1. diamond cubic Si (Fd$\bar{3}$m, cubic), defect pair of substitutional indium and substitutional indium ($\mathrm{In_{Si}}$–$\mathrm{In_{Si}}$), charge -1, spin 1/2, about D3d symmetry, nucleus: Si with 3 Si at 2.33 to 2.34 Å and 1 In at 2.51 Å, 2.51 Å from the atom with the most spin, mean of 6 alike: PBEsol on HSE06 geometries net spin on the atom (in its Voronoi cell) 0.030 electrons